hexagonal Cl3La (P63/m) | HSE06 | formation energy: -2.6 eV/atom; vs expt.: formation enthalpy = -1071.1 kJ/mol (298.15 K)